DFT results

At the r2SCAN+rVV10 level, Ag2S2O7 (space group C2/c) shows a net spin moment of 0.00 μ_B/atom.